Calculated properties

Q: What does PET-MAD-S 1.6 (machine-learned potential) give for orthorhombic CaZn4Cu in Cmmm ((001)-plane biaxial strain: +1.5%, cell clamped out of plane)?
A: The energy relative to the unstrained cell is 3.462 meV/atom and the mean in-plane stress, positive in tension is 2.163 GPa.

Q: What does r2SCAN+rVV10 give for α-CoI2 in P-3m1 (remark: not the ground state)?
A: The largest spin moment on one atom is 2.519 μB.